DFT results

formula, space group, system, theory, result
Pt2Pd2Ni5, #12, -, N12, electronic DOS in a window of about ±0.2 eV centered on the Fermi energy 1.588 states/eV per atom; spin polarization around the Fermi energy -63.44 %; largest atomic spin magnetic moment 0.690 Bohr magnetons
Pd4CuAl3, #123, -, OFR2, electronic DOS in a window of about ±0.4 eV centered on the Fermi energy 0.325 states/eV per atom
Mg5HfAu6, #12, "(100) facet, 13.9 Å film", HISS, vacuum work function 4.16 eV
Zr3RuZn2, #164, "(10-10) facet, 4.0 Å film", r²SCAN+SOC, vacuum work function 3.77 eV